DFT results

[DFT (r2SCAN)] TiCu₄ZnAl₂ in I4₁/amd: mean Bader atomic volume of titanium = 10.0 Å³, mean Bader atomic volume of copper = 16.2 Å³, mean Bader atomic volume of zinc = 12.4 Å³, mean Bader atomic volume of aluminum = 8.9 Å³